DFT results

GGA-PBEsol run on CaPt4Ga2 (P42/mnm), (310) surface finished: work function = 4.3 eV
GGA-PBEsol run on Sc₂Ir₃Al intermetallic (Cmmm), (151) surface finished: work function = 4.1 eV
r²SCAN run on Sc₄Sb₃Te (Cmmm), (201) surface finished: work function = 3.8 eV
r²SCAN run on TiTaGe (titanium tantalum germanide) (P4/nmm), (001) surface finished: work function = 3.4 eV